Computed values

formula	system	theory	remark	log10(k_d/s⁻¹) for desorption at 200 °C	log10(k_d/s⁻¹) for desorption at 300 °C	log10(k_d/s⁻¹) for desorption at 400 °C
CH2CNH adsorbed on the NiSi (010) facet terminated by nickel and silicon (b axis shortest, c axis longest)	-	detailed balance with unit sticking on RPBE//rev-vdW-DF2	the same calculation in rev-vdW-DF2 missed its lab check on binding energies	-1.0	2.4	4.7
Hhfac adsorbed on Rh(100)	Hhfac: hexafluoroacetylacetone (enol)	detailed balance with unit sticking on r²SCAN+rVV10//rev-vdW-DF2	the same calculation in rev-vdW-DF2 missed its lab check on binding energies	-13.1	-7.5	-3.6
AlH2(Me-amd) adsorbed on Al-terminated Ni2Al3(10-11)	Me-amd: N,N'-dimethylacetamidinate	detailed balance with unit sticking on r²SCAN+rVV10//rev-vdW-DF2	the same calculation in rev-vdW-DF2 missed its lab check on binding energies	-12.0	-6.2	-2.1
CF3CHCHC(CF3)O adsorbed on Al/Cu-terminated θ-CuAl2(101)	-	detailed balance with unit sticking on optB88-vdW//rev-vdW-DF2	the same calculation in rev-vdW-DF2 missed its lab check on binding energies; the surface itself rearranges	-6.2	-1.8	1.2